tetragonal (P4mm) PbTiO₃(001) sandwiched between short-circuited Pt(001) electrodes, 16 cation planes thick, ending in TiO2 below and PbO above, fcc Pt strained to fit the film, abrupt single-domain model, polarized away from the top interface, planes counted from the interface that the polarization points away from / r2SCAN+rVV10 (remark: not checked against measurements) / out-of-plane polar cation–anion displacement δz in cation plane 13: 0.34 Å / out-of-plane polar cation–anion displacement δz in cation plane 14: 0.27 Å / out-of-plane polar cation–anion displacement δz in cation plane 15: 0.31 Å / out-of-plane polar cation–anion displacement δz in cation plane 16: 0.33 Å
short-circuited capacitor of tetragonal P4mm KNbO₃(001) with Ir-terminated IrAl(001) electrodes, 17 cation layers, NbO₂-terminated, CsCl-type IrAl strained to match the film, abrupt interfaces, single domain, layers numbered from the interface the polarization points away from / r2SCAN+rVV10 (remark: not checked against measurements; the electrode is strained by up to 6.1%) / out-of-plane polar cation–anion displacement δz in cation plane 13: 0.11 Å / out-of-plane polar cation–anion displacement δz in cation plane 14: 0.05 Å / out-of-plane polar cation–anion displacement δz in cation plane 15: 0.07 Å / out-of-plane polar cation–anion displacement δz in cation plane 16: 0.00 Å / out-of-plane polar cation–anion displacement δz in cation plane 17: 0.11 Å